Computed values

| Crystal | Symmetry | System | Functional | Result |
|---|---|---|---|---|
| Ag₂InSbO₆ | Pn3̄, cubic | - | r2SCAN+rVV10 | E_form -1.11 eV atom⁻¹ |
| LiMg₅Ni₂O₈ | Immm, orthorhombic | - | r2SCAN+U | volume 9.1 Å^3/atom |
| W₂O₃ | R3̄c, rhombohedral | plane: (0 0 1), along: 1 0 0 | r²SCAN | (001)[100] ideal shear strength 29.8 GPa; γ at τ_max 15 % |
| Ti2VSiP5 | P21/m | - | r2SCAN+rVV10 | density 4.40 g cm⁻³; formation energy with respect to competing phases 95 meV per atom; cohesive energy 4.91 eV atom⁻¹; DOS at the Fermi level 0.33 per eV per atom |
| BaB₆O | P4/mmm, tetragonal | - | r²SCAN | elastic shear modulus 71 GPa; elastic modulus 182 GPa |
| TiMo2Te4 | P-1 | - | r2SCAN+rVV10 | E_form -0.36 eV atom⁻¹ |
| Mn2RhPt | I4/mmm | (112) surface | r²SCAN | vacuum work function 4.70 eV |
| ZrNb₃Mn₆Si₂ | P3m1, trigonal | double counting: fixed, bands: r2scan, kelvin: 600 | r2SCAN+DMFT at 600 K with a fixed double counting, paramagnetic | gap in the paramagnetic DMFT spectral function 0.0 eV; largest long-lived local moment along one axis in paramagnetic DMFT 1.02 Bohr magnetons; largest single-axis instantaneous local moment from dynamical mean-field theory 2.22 Bohr magnetons |
| HfO(CO₃) | P2₁/c, monoclinic | non-spin-polarized | r2SCAN+rVV10 | volume 11.3 Å^3/atom |
| Co₂VO₅ | C2/c, monoclinic | - | r2SCAN+U | density 4.35 g cm⁻³; formation energy with respect to competing phases 66 meV per atom |
| CoTa₂O₇ | P2₁/m, monoclinic | - | r2SCAN+U+rVV10 | E_form -2.40 eV atom⁻¹ |
| Cu2RuO6 | P2/m | - | r²SCAN | net magnetic moment μ 0.00 μB/atom |